zinc-blende ZnS, complex of an interstitial H atom and a vacancy on the Zn sublattice, charge -1, atom: Zn with 4 S at 2.27 to 2.38 Å, 3.7 Å from the defect
functional: r²SCAN ΔSCF
remark: such values missed their lab check, which had only other elements
EB(Zn 2p) − EB(Zn 2p, perfect crystal): -0.58 eV
Zn 2p BE shift due to initial-state effects, relative to the perfect lattice: -0.59 eV
final-state term of the Zn 2p CLS (referenced to the defect-free bulk): 0.01 eV

a-Ga-Zn-O (cation ratio Ga:Zn = 1:1), Zn atom (with a share of the trapped electrons; neighbours O at 1.93, 2.13 and 2.21 Å; nearest metal Ga at 2.39 Å; 1.84 Å from the defect) at an O vacancy (charge 0; the missing O was bonded to 2 Ga and 1 Zn; nearest metals Ga at 1.4 Å, Zn at 1.8 Å, Ga at 2.0 Å, Zn at 3.1 Å and Zn at 3.2 Å)
functional: HSE06 ΔSCF on r²SCAN geometries
remark: not checked against measurements; a learned potential made the glass
Zn 2p core-level binding energy shift relative to the Zn average in the defect-free film: 0.00 eV

a-In-Zn-O (cation ratio In:Zn = 1:3), Zn atom (with a share of the trapped electrons; neighbours O at 1.90 and 2.05 Å; nearest metal Zn at 2.45 Å; 1.75 Å from the defect) at an O vacancy (charge 0; the missing O was bonded to 1 In and 3 Zn; nearest metals Zn at 1.8 Å, Zn at 1.9 Å, In at 2.2 Å, Zn at 2.8 Å and Zn at 3.4 Å)
functional: LAK ΔSCF on r²SCAN geometries
remark: not checked against measurements; a learned potential made the glass
Zn 2p core-level binding energy shift relative to the Zn average in the defect-free film: 0.31 eV

amorphous Ga-Zn oxide (Ga:Zn = 2:1), Zn atom (neighbours O at 1.98, 2.00, 2.11, 2.24, 2.29 and 2.47 Å; nearest metal Zn at 2.87 Å), defect-free, quenched sample 3
functional: HSE06 ΔSCF on r²SCAN geometries
remark: not checked against measurements; a learned potential made the glass
Zn 2p core-level binding energy shift relative to the Zn average in the defect-free film: 0.08 eV

amorphous Ga-Zn oxide (Ga:Zn = 1:5), Zn atom (neighbours O at 1.88, 1.89 and 1.93 Å; nearest metal Zn at 2.64 Å; 2.19 Å from the defect) at an O vacancy (charge +2; the missing O was bonded to 1 Ga and 2 Zn; nearest metals Zn at 2.2 Å, Zn at 2.3 Å, Ga at 2.7 Å, Ga at 3.1 Å and Zn at 3.3 Å)
functional: LAK ΔSCF on r²SCAN geometries
remark: not checked against measurements; a learned potential made the glass; includes a lasting rearrangement of the glass; without the cell's charged background, about 0.2 eV higher per unit of positive charge
Zn 2p core-level binding energy shift relative to the Zn average in the defect-free film: 0.90 eV